Computed values

With HISS, we obtain for V_O + N near the interface of a-SiO2 on a-InGaZnO4 (model 2) (2.3 Å into the a-InGaZnO4 from interface 1) (remark: one site in one model; shallow levels aren't counted; the defect moves or rebonds away from this site; includes a wider rearrangement of the stack; a more oxidized form may be more stable) an equilibrium trap charge state with EF at Ev of a-InGaZnO4 of 5 e.

With HISS, we obtain for N on O's site near the interface of amorphous Al2O3 on amorphous InGaZnO4 (0.6 Å into the amorphous InGaZnO4 from interface 2, at a site bonded to 1 Al + 1 Ga + 1 In) (remark: one site in one model; shallow levels aren't counted; includes a wider rearrangement of the stack; a more oxidized form may be more stable; its depth differs with its charge) an equilibrium trap charge state with EF at Ev of a-InGaZnO4 of 5 e and a thermodynamically stable charge state for EF at the a-InGaZnO4 CBM of -1 e.